First-principles data

formula; space group; case; functional; remark; result
InSbTe3; P21/m, #11; -; r2SCAN+rVV10; doubtful: it includes the strain energy of another functional's geometry; formation energy -0.23 eV atom⁻¹
RuAl; P21/m, #11; using the AlCu cell parameters; PBEsol+DMFT; -; "largest long-lived d-shell local moment in the paramagnetic state 0.150 μB; largest equal-time local magnetic moment of any d shell 1.415 μB"
Ga4PAsSb2; R3m, #160; P = 6 GPa; HSE06; doubtful; computed bandgap energy 0.32 eV
Zn4As2IBr; I-4; -; LDA; -; formation energy -0.41 eV atom⁻¹
Ta4SbAs7; P1, #1; -; PET-MAD-S 1.6 (machine-learned potential); -; bulk modulus B 118 GPa
RuLaSrBaO6; R3, #146; +1.5% axial strain in the [11-20] direction; HSE06; not the ground state; volume 15.2 Å³ per atom
Sn2S2SeTe; P3m1, #156; -; vdW-DF3-opt1; -; electronic density of states near the Fermi level (within about 0.2 eV) 0.289 states/eV per atom
BaAs2B2O7; R32; -; LDA; doubtful: it includes the strain energy of another functional's geometry; formation energy -2.47 eV atom⁻¹
TiCsO6Br; P312, #149; -; LDA; -; "elastic stiffness c33 71.18 GPa; elastic stiffness c44 18.17 GPa; VRH Poisson's ratio 0.329; polycrystalline longitudinal sound velocity 4.825 km/s; S-wave velocity of the polycrystalline material 2.435 km/s; ΘD (elastic) 323.4 K"
TaRbSCl4; C2, #5; -; r2SCAN; -; volume 29.1 Å³ per atom
Mg2Cs2AsSb; P4mm, #99; -; r2SCAN; -; electron band mass 0.36 m₀
GaInSSe; P3m1, #156; +0.75% (0001) biaxial strain; PBEsol+D3(BJ); -; computed direct gap Eg,dir 0.446 eV
Nb3HfCN3; Pm-3m, #221; -; PBEsol; -; volume 10.9 Å³ per atom
ZnTi; Cmmm, #65; -; TM; -; electronic density of states near the Fermi level (within about 0.4 eV) 0.677 states/eV per atom
Pb6S5Se; P-3m1, #164; -; TASK; doubtful; electron band mass 0.21 m₀
Al2ScN3; Imm2, #44; -; HSE06; -; computed bandgap energy 3.76 eV
NaRaSF; P4/nmm, #129; -; HSE06; -; computed direct gap Eg,dir 3.952 eV
Ag2Sc3In; P4/mmm, #123; -; LDA; -; lowest zone-centre optic mode frequency (negative when imaginary) 79.25 cm^-1
Bi3LuO4Br4; I4mm, #107; -; PBEsol; -; electron band mass 0.28 m₀
TaNaF6; Fm-3m, #225; -; PBEsol+D3(BJ)-ATM; -; computed direct gap Eg,dir 6.554 eV
AcSBr; P4/nmm; -1.2% uniaxial strain along [001]; r2SCAN; -; volume 31.9 Å³ per atom
PtNbTa2S8; Pmm2, #25; -; HSE06+D3(BJ); -; lowest zone-centre optic mode frequency (negative when imaginary) 21.99 cm^-1
AlIn2NAs2; I-4m2, #119; +1% biaxial strain parallel to (001), zero out-of-plane strain; PET-OMat-S (machine-learned potential); -; "total energy per atom referenced to zero strain 2.207 meV atom⁻¹; mean in-plane stress σ∥ (positive = tensile) 1.532 GPa"
AlCu; Pmma, #51; -; PBEsol; -; "S-wave velocity of the polycrystalline material 3.017 km/s; ΘD (elastic) 427.8 K"